DFT results

mTASK run on MoCu4Al3 (P4/mmm) finished: DOS near E_F (about ±0.2 eV) = 0.446 states/eV per atom
DFT (PBEsol) run on Rh2NiGe (P4/mmm) finished: DOS near E_F (about ±0.2 eV) = 0.977 states/eV per atom, average band velocity magnitude at E_F = 2.891 10⁵ m/s, arithmetic mean of the Voigt and Reuss shear moduli = 83.68 GPa, polycrystalline Young's modulus (Hill) = 224.9 GPa, elastic stiffness coefficient c11 = 353.0 GPa, elastic stiffness coefficient c12 = 150.7 GPa
DFT-LDA run on Ni3In (P63/mmc), uniaxially strained by -2.4% along [1-100], zero transverse strain finished: DOS near E_F (about ±0.2 eV) = 1.148 states/eV per atom, spin polarization near the Fermi level = -37.83 %, maximum local spin moment = 0.167 μ_B
SCAN+rVV10 run on TaIr2B4 (Immm), constrained to the TaCo2B4 lattice finished: DOS near E_F (about ±0.2 eV) = 0.151 states/eV per atom
r2SCAN+D4 run on Au3Cu (I4/mmm), -2.4% equibiaxial strain in (100) finished: DOS near E_F (about ±0.2 eV) = 0.275 states/eV per atom, average band velocity magnitude at E_F = 11.61 10⁵ m/s, elastic strain energy = 3.296 meV per atom, mean in-plane stress (negative in compression) = -1.812 GPa
DFT-LDA run on ScTiCu4SiAl (P4/mmm) finished: DOS near E_F (about ±0.2 eV) = 0.354 states/eV per atom
DFT-LDA run on AlAsTe2 (R3m), on the lattice of TlAsTe2 finished: DOS near E_F (about ±0.2 eV) = 0.193 states/eV per atom, average band velocity magnitude at E_F = 4.784 10⁵ m/s
HSE12s+SOC run on Ge3S2Se3Te (P3m1), constrained to the Hf3S2Se3Te lattice finished: DOS near E_F (about ±0.2 eV) = 0.314 states/eV per atom
OFR2 run on ScHf3N4 (Pm-3m) finished: DOS near E_F (about ±0.2 eV) = 0.266 states/eV per atom
DFT (PBEsol) run on Ru2CO (I41/amd) finished: DOS near E_F (about ±0.2 eV) = 0.938 states/eV per atom
HISS run on ScInZr2B4 (Cmmm) finished: DOS near E_F (about ±0.2 eV) = 0.429 states/eV per atom
mBEEF run on Cu2AsTe (P-6m2) finished: DOS near E_F (about ±0.2 eV) = 0.449 states/eV per atom, average band velocity magnitude at E_F = 7.864 10⁵ m/s